Q: What does DFT (r2SCAN) give for IrPbLi₂O₆ (space group R3)?
A: The ΔH_f is -1.2 eV/atom.

Q: What does DFT (r2SCAN) give for CaC2-type lutetium dicarbide?
A: The bulk modulus is 132 GPa.